DFT results

Ni2Pd (Fmmm, no. 69) / DFT-r2SCAN / theoretical E_gap 0.00 eV
ordered Cs0.25Rb0.75AsH (P1, no. 1) / TASK / theoretical E_gap 1.79 eV
La2Cu3Ge (Pmm2), on the lattice of La2Zn3Ge / SOGGA11 / theoretical E_gap 0.00 eV
Y2O (P6_3mc, no. 186) / DFT-PBEsol / theoretical E_gap 0.00 eV
Al4ScP3Se3 (Pmm2, no. 25) / DFT-HSE06 / theoretical E_gap 1.35 eV
Nb5Ta2Ti (I4/mmm, no. 139), keeping the TiTa2W5 lattice / HISS+SOC / theoretical E_gap 0.00 eV
Al2CS (P-4m2, no. 115), under 1.5 GPa / M11 / theoretical E_gap 5.83 eV
2H-GaS, applied [1-100]–[11-20] shear of +3.38% / r2SCAN+D3(BJ) / theoretical E_gap 1.79 eV [experimental value: unstrained GaS (P63/mmc): band gap 2.53 eV]
ordered Cd0.6Zn0.4Se0.6S0.2Te0.2 (Cm, no. 8), uniaxial strain ∥ [010]: -1% / DFT-HSE06 / theoretical E_gap 1.24 eV
Nb2Ca2O7 (C2/m, no. 12) / HLE16 / theoretical E_gap 3.95 eV [experimental value: Nb2Ca2O7 (phase not stated): band gap 4.3 eV (powder)]
Ga2GeSb2Te7 (P-3m1, no. 164) / DFT-HSE06 / theoretical E_gap 0.00 eV
In3Hg3As2PSe3 (Cm, no. 8), biaxially strained by +4.5% in the (010) plane, cell otherwise fixed / DFT-HSE06 / theoretical E_gap 0.00 eV
GaInNSb (Pmn2_1, no. 31) / HISS / theoretical E_gap 0.00 eV
AlCu2Mo (P4mm, no. 99) / HSE03 / theoretical E_gap 0.00 eV
double perovskite NbAlSr2O6, biaxially strained by +3% in the (111) plane, cell otherwise fixed / DFT-HSE06 / theoretical E_gap 4.38 eV
MoSnS3Se (C2/m), on the lattice of ZrSnS3Se / DFT (LDA) / theoretical E_gap 0.00 eV